| formula | space group | system | theory | E$_f$ [eV] |
|---|---|---|---|---|
| Ba$_2$SrAg$_6$ | No. 162 | neutral point defect C$_{\mathrm{i}}$, vs. pure elements, 27 atoms/cell | r²SCAN | 3.29 |